Simulation summary

Compound & Symmetry & System & Method & Remark & Calculated band gap [eV] & experiment \\
\hline
Al2NiTi & - & (001)-oriented film, ≈12-Å-thick layer with the outermost Al substituted by Cu, indices in the ordered crystal's lattice basis & HSE06 & - & 0.0 & - \\
Zn2SeTe & I-42d & (110) surface, 6.2 Å film & WC & doubtful: the result may owe much to the strain of another method's geometry & 1.8 & bulk ZnSe0.5Te0.5 (alloy, F-43m): band gap = 2.12 eV \\